Crystal & Symmetry & System & Method & Remark & Result \\
\hline
Sr2CoPtO6 & I4/m & (100) surface, 5.2 Å film & r2SCAN meta-GGA & - & density of electronic states g(E) within roughly 0.2 eV on either side of the Fermi level 0.367 states/eV per atom; spin polarization around the Fermi energy 27.93 %; largest atomic spin magnetic moment 2.055 μ_B \\
B20 NiSi & P213, no. 198 & - & DFT-LDA & - & density of electronic states g(E) within roughly 0.2 eV on either side of the Fermi level 0.336 states/eV per atom \\
Sc4InSnC2 & P-6m2 & (11-20) surface, 8.3 Å film & GGA-PBEsol & - & density of electronic states g(E) within roughly 0.2 eV on either side of the Fermi level 0.555 states/eV per atom \\
TiAl5 & Cmmm, no. 65 & - & DFT-LDA & - & density of electronic states g(E) within roughly 0.2 eV on either side of the Fermi level 0.657 states/eV per atom \\
Ta2Rh3 & Fdd2, no. 43 & - & OFR2 & - & density of electronic states g(E) within roughly 0.2 eV on either side of the Fermi level 0.681 states/eV per atom \\
Ru3CuAl2 & P-3m1 & - & HISS & - & density of electronic states g(E) within roughly 0.2 eV on either side of the Fermi level 0.664 states/eV per atom \\
ZrNbNiSi2 & C2/m & - & GGA-PBEsol & - & density of electronic states g(E) within roughly 0.2 eV on either side of the Fermi level 0.489 states/eV per atom \\
FePt2Ni & I-4m2 & (100) surface, 7.4 Å film & HISS & - & density of electronic states g(E) within roughly 0.2 eV on either side of the Fermi level 0.288 states/eV per atom; spin polarization around the Fermi energy -4.31 %; largest atomic spin magnetic moment 3.539 μ_B \\
LaRuAsO(100) slab & P4/nmm, no. 129 & d_slab = 8.2 Å & GGA-PBEsol & - & density of electronic states g(E) within roughly 0.2 eV on either side of the Fermi level 0.481 states/eV per atom \\
CoGa2(100) slab & I4/mmm, no. 139 & d_slab = 4.0 Å & r2SCAN meta-GGA & doubtful & density of electronic states g(E) within roughly 0.2 eV on either side of the Fermi level 0.695 states/eV per atom \\
half-Heusler ErAuSn & F-43m & - & PBEsol+U & - & density of electronic states g(E) within roughly 0.2 eV on either side of the Fermi level 0.640 states/eV per atom; average electron speed at the Fermi level 0.438 10⁵ m/s; spin polarization around the Fermi energy -89.99 %; largest atomic spin magnetic moment 3.001 μ_B \\
Ba2O & P4/nmm & (100) surface, 12.6 Å film & MS-PBEl & - & density of electronic states g(E) within roughly 0.2 eV on either side of the Fermi level 0.853 states/eV per atom \\